Simulation summary

| Compound | Symmetry | System | Functional | Result | observed |
|---|---|---|---|---|---|
| ordered Cs0.5K0.5Br0.5I0.5 | P4mm, no. 99 | +2% biaxial strain parallel to (100), zero out-of-plane strain | DFT (PBEsol) | ⟨dNN⟩ 3.421 Å; shortest Cs–X distance (X in the first shell) 3.581 Å; maximum first-shell bond length around cesium 3.819 Å | - |
| AuInSn3 | Cc, no. 9 | - | PET-OMat-S (machine-learned potential) | atomic volume 26.1 Å³ per atom | - |
| ordered CoAgIn1.5Al1.5 | Pm, no. 6 | (001) in-plane biaxial strain of -4.5% | DFT (PBEsol) | calculated band gap 0.00 eV | - |
| Pb2SnZrS2O4 | I4/m | - | HSE06@PBE | calculated band gap 1.67 eV | - |
| MoRe2O9 | P4/mmm | +1% biaxial strain in the (100) plane | DFT (PBEsol) | lattice constant c 11.44 Å; volumetric mass density 6.193 g/cm³; ⟨dNN⟩ 1.887 Å; shortest Mo–X distance (X in the first shell) 1.883 Å; maximum first-shell bond length around molybdenum 1.942 Å; εzz (z normal to the (100) plane) -0.167 % | - |
| TaSnS3Se | - | 2D form, under an in-plane biaxial strain of +2% | MS2 | D(E) averaged from about 0.2 eV below to about 0.2 eV above EF 0.353 states/eV per atom | - |
| TaTiSiGe | Pmm2, no. 25 | - | DFT (PBE) | volumetric mass density 8.577 g/cm³; ⟨dNN⟩ 2.602 Å; cell parameter a 3.611 Å; unit-cell edge length b 7.575 Å; lattice constant c 4.665 Å; average of the 12 shortest interatomic distances from the Ta site 2.858 Å | - |
| Ag2PbO2 (silver plumbite) | C2/c, no. 15 | -3% uniaxial strain parallel to [100] | PET-MAD-S 1.6 (machine-learned potential) | strain energy per atom 1.896 meV atom⁻¹; axial stress under uniaxial loading (tensile positive) -1.096 GPa | - |
| W4Se5Te3 | Cm | -0.75% uniaxial strain along [001] | PBE+D3(BJ) | atomic volume 21.5 Å³ per atom | - |
| ordered Na0.75Li0.25S | P3m1, no. 156 | (0001) in-plane biaxial strain of -2% | DFT (PBEsol) | strain energy per atom 4.901 meV atom⁻¹; mean biaxial stress (tension positive) -1.768 GPa | - |
| ScZnInO4 | R3m | +2.25% biaxial strain in the (11-20) plane, other dimensions held | DFT-LDA | calculated band gap 1.50 eV | - |
| LuYIn2O6 | P3m1, no. 156 | 9 GPa | DFT (PBEsol) | atomic volume 11.9 Å³ per atom | - |
| 21R-silicon carbide | - | - | r2SCAN meta-GGA | calculated band gap 2.22 eV | band gap 2.86 eV (21R, exciton energy gap, at 4.2 or 6 K) |
| ordered Mg0.75Zn0.25O | Cmmm, no. 65 | +0.5% uniaxial strain parallel to [100] | DFT (PBE) | strain energy per atom 0.157 meV atom⁻¹; axial stress under uniaxial loading (tensile positive) 1.228 GPa | - |
| ordered Hf0.5Ti0.5WSi2 | Pmm2, no. 25 | 10 GPa | PW91 | D(E) averaged from about 0.2 eV below to about 0.2 eV above EF 0.391 states/eV per atom | - |
| NiMo2 | P-3m1, no. 164 | using the NiAl2 cell parameters | DFT (PBEsol) | product of resistivity and electron mean free path along the c direction 9.476 10⁻¹⁶ Ω m² | - |